r²SCAN run on Ca₂MnN₂ (space group #12) finished: n-type DOS effective mass = 3.6 m_0, NC (300 K) = 1.7e+20 cm^-3, energy distance to the next-lowest conduction band with the same spin orientation = 0.00 eV, effective mass of holes = 0.80 m_0, hole DOS mass mdh = 5.7 m_0, effective density of states in the valence band at 300 K = 3.4e+20 cm^-3
r2SCAN+U+rVV10 run on V2OF7 (space group Pc) finished: n-type DOS effective mass = 12 m_0, NC (300 K) = 1.1e+21 cm^-3, energy distance to the next-lowest conduction band with the same spin orientation = 0.00 eV, spin splitting between the conduction band edges = 0.19 eV, effective mass of holes = 29 m_0, hole DOS mass mdh = 17 m_0
r2SCAN+rVV10 run on Na2AcPuSe4 (space group P2/m) finished: n-type DOS effective mass = 8.6 m_0, NC (300 K) = 6.3e+20 cm^-3, energy distance to the next-lowest conduction band with the same spin orientation = 0.00 eV, spin splitting between the conduction band edges = 0.96 eV, effective mass of holes = 6.0 m_0, hole DOS mass mdh = 2.6 m_0
r²SCAN run on HfNpO₆Sr₂ (space group #12) finished: n-type DOS effective mass = 33 m_0, NC (300 K) = 4.9e+21 cm^-3, energy distance to the next-lowest conduction band with the same spin orientation = 0.17 eV, effective mass of holes = 20 m_0, hole DOS mass mdh = 20 m_0, effective density of states in the valence band at 300 K = 2.2e+21 cm^-3